Simulation summary

Formula & Symmetry & System & Functional & Atomic volume [Å³/atom] \\
\hline
HgBrI & Cmc21 & at 4 GPa & LDA & 27.4 \\
YCu & Cmcm, #63 & - & PBEsol & 20.7 \\